When the (100) surface of Co4Ni8Cu (space group C2/m) (11.6 Å film) is calculated with PBEsol, the DOS within ~0.2 eV of E$_F$ is 1.261 states/eV per atom, the spin polarisation in the vicinity of the Fermi level is -74.63 % and the maximum atom-resolved spin moment is 1.972 Bohr magnetons.